Computed values

With r2SCAN, we obtain for La2AuAl (P2_1/m) an optical absorption per unit volume of a small spherical particle in water between 400 and 700 nm of 23 μm²/μm³ and an optical absorption per unit volume of a small spherical particle in water between 700 and 1350 nm of 5.1 μm²/μm³.
With r2SCAN, we obtain for Pt2CuAu6 (C2/m) an optical absorption per unit volume of a small spherical particle in water between 400 and 700 nm of 20 μm²/μm³ and an optical absorption per unit volume of a small spherical particle in water between 700 and 1350 nm of 4.7 μm²/μm³.
Calculations on PuAm2O6 (P-3m1) with r2SCAN+U yield an optical absorption per unit volume of a small spherical particle in water between 400 and 700 nm of 7.7 μm²/μm³ and an optical absorption per unit volume of a small spherical particle in water between 700 and 1350 nm of 15 μm²/μm³.
Calculations on BaAlAs2 (Immm) with r2SCAN+rVV10 yield an optical absorption per unit volume of a small spherical particle in water between 400 and 700 nm of 14 μm²/μm³ and an optical absorption per unit volume of a small spherical particle in water between 700 and 1350 nm of 7.1 μm²/μm³.
Calculations on Ni8Si2P (Immm) with r2SCAN yield an optical absorption per unit volume of a small spherical particle in water between 400 and 700 nm of 20 μm²/μm³ and an optical absorption per unit volume of a small spherical particle in water between 700 and 1350 nm of 4.6 μm²/μm³.
With r2SCAN, we obtain for MgAg6Al (P-6m2) an optical absorption per unit volume of a small spherical particle in water between 400 and 700 nm of 25 μm²/μm³ and an optical absorption per unit volume of a small spherical particle in water between 700 and 1350 nm of 1.4 μm²/μm³.
Calculations on tetrapalladium sulfide (P-42_1c) with r2SCAN yield an optical absorption per unit volume of a small spherical particle in water between 400 and 700 nm of 16 μm²/μm³ and an optical absorption per unit volume of a small spherical particle in water between 700 and 1350 nm of 6.0 μm²/μm³.
Calculations on BaNi2Bi2 (C2/m) with r2SCAN yield an optical absorption per unit volume of a small spherical particle in water between 400 and 700 nm of 19 μm²/μm³ and an optical absorption per unit volume of a small spherical particle in water between 700 and 1350 nm of 8.1 μm²/μm³.
Calculations on PdPt4Zn2 (R-3m) with r2SCAN yield an optical absorption per unit volume of a small spherical particle in water between 400 and 700 nm of 19 μm²/μm³ and an optical absorption per unit volume of a small spherical particle in water between 700 and 1350 nm of 3.2 μm²/μm³.
Calculations on YGeSe (I4/mmm) with r2SCAN yield an optical absorption per unit volume of a small spherical particle in water between 400 and 700 nm of 23 μm²/μm³ and an optical absorption per unit volume of a small spherical particle in water between 700 and 1350 nm of 5.0 μm²/μm³.
With r2SCAN, we obtain for Sc5Mg2Pd2Pt (P4/mbm) an optical absorption per unit volume of a small spherical particle in water between 400 and 700 nm of 25 μm²/μm³ and an optical absorption per unit volume of a small spherical particle in water between 700 and 1350 nm of 6.0 μm²/μm³.
Calculations on ScZn2In (Cmcm) with r2SCAN yield an optical absorption per unit volume of a small spherical particle in water between 400 and 700 nm of 16 μm²/μm³ and an optical absorption per unit volume of a small spherical particle in water between 700 and 1350 nm of 4.8 μm²/μm³.
Calculations on Sc2CrAlC (P4/mmm) with r2SCAN yield an optical absorption per unit volume of a small spherical particle in water between 400 and 700 nm of 16 μm²/μm³ and an optical absorption per unit volume of a small spherical particle in water between 700 and 1350 nm of 5.1 μm²/μm³.
Calculations on V2Rh9Al (P4/mmm) with r2SCAN yield an optical absorption per unit volume of a small spherical particle in water between 400 and 700 nm of 6.5 μm²/μm³ and an optical absorption per unit volume of a small spherical particle in water between 700 and 1350 nm of 2.1 μm²/μm³.
With r2SCAN, we obtain for Ca3Mg2Al7 (R-3m) an optical absorption per unit volume of a small spherical particle in water between 400 and 700 nm of 13 μm²/μm³ and an optical absorption per unit volume of a small spherical particle in water between 700 and 1350 nm of 4.4 μm²/μm³.
Calculations on RuZn2 (I4_1/amd) with r2SCAN yield an optical absorption per unit volume of a small spherical particle in water between 400 and 700 nm of 14 μm²/μm³ and an optical absorption per unit volume of a small spherical particle in water between 700 and 1350 nm of 6.1 μm²/μm³.
Calculations on ErPtGe2 (Immm) with r2SCAN yield an optical absorption per unit volume of a small spherical particle in water between 400 and 700 nm of 12 μm²/μm³ and an optical absorption per unit volume of a small spherical particle in water between 700 and 1350 nm of 6.0 μm²/μm³.
With r2SCAN, we obtain for WNi3Pd2 (Cmmm) an optical absorption per unit volume of a small spherical particle in water between 400 and 700 nm of 8.3 μm²/μm³ and an optical absorption per unit volume of a small spherical particle in water between 700 and 1350 nm of 2.6 μm²/μm³.
With r2SCAN, we obtain for Cu8AuAl2 (C2/m) an optical absorption per unit volume of a small spherical particle in water between 400 and 700 nm of 23 μm²/μm³ and an optical absorption per unit volume of a small spherical particle in water between 700 and 1350 nm of 1.4 μm²/μm³.
With r2SCAN+rVV10, we obtain for HgCdTeS (R3m) an optical absorption per unit volume of a small spherical particle in water between 400 and 700 nm of 7.8 μm²/μm³ and an optical absorption per unit volume of a small spherical particle in water between 700 and 1350 nm of 1.6 μm²/μm³.
With r2SCAN, we obtain for Ca2YAu (P4mm) an optical absorption per unit volume of a small spherical particle in water between 400 and 700 nm of 50 μm²/μm³ and an optical absorption per unit volume of a small spherical particle in water between 700 and 1350 nm of 6.5 μm²/μm³.
Calculations on Hf4MoGe3 (I4/mcm) with r2SCAN yield an optical absorption per unit volume of a small spherical particle in water between 400 and 700 nm of 13 μm²/μm³ and an optical absorption per unit volume of a small spherical particle in water between 700 and 1350 nm of 5.3 μm²/μm³.
Calculations on Nb2WMn (P4/mmm) with r2SCAN yield an optical absorption per unit volume of a small spherical particle in water between 400 and 700 nm of 11 μm²/μm³ and an optical absorption per unit volume of a small spherical particle in water between 700 and 1350 nm of 3.2 μm²/μm³.
Calculations on Mg2Ir3P (R-3m) with r2SCAN yield an optical absorption per unit volume of a small spherical particle in water between 400 and 700 nm of 13 μm²/μm³ and an optical absorption per unit volume of a small spherical particle in water between 700 and 1350 nm of 4.2 μm²/μm³.